Simulation summary

r2SCAN meta-GGA run on (0001)-oriented Ca5Nb4O15 surface in P-3c1, #165 finished: E_vac − E_VBM = 6.25 eV
r2SCAN meta-GGA run on (0001)-oriented Ba5Co5O14 surface in P-3m1, #164 finished: E_vac − E_VBM = 4.57 eV
r2SCAN meta-GGA run on (100)-oriented rock-salt scandium nitride surface in Fm-3m, #225 finished: E_vac − E_VBM = 3.69 eV
r2SCAN meta-GGA run on (010)-oriented CuAlTeS surface in Cc, #9 finished: E_vac − E_VBM = 5.37 eV
r2SCAN meta-GGA run on (21-31)-oriented Ho3CrO6 surface in R-3, #148 (remark: 4f levels left out) finished: E_vac − E_VBM = 4.41 eV
r2SCAN meta-GGA run on (20-1)-oriented Sr2Ca(BO3)2 surface in C2/c, #15 finished: E_vac − E_VBM = 5.00 eV
r2SCAN meta-GGA run on (11-20)-oriented Tb7MnBr12 surface in R-3, #148 (remark: 4f levels left out) finished: E_vac − E_VBM = 3.90 eV
r2SCAN meta-GGA run on (110)-oriented Au2SiO3 surface in Cmcm, #63 finished: E_vac − E_VBM = 5.92 eV